Simulation summary

At the DFT (LDA) level, a CuInP2S6-type monolayer of CuLaP2Se6 (relaxed from a polar start, dipole pointing up) (remark: the same calculation in r2SCAN+rVV10 missed its lab check; another form is lower than the polar one) shows a height of the mobile cation above the layer's middle of 1.212 Å.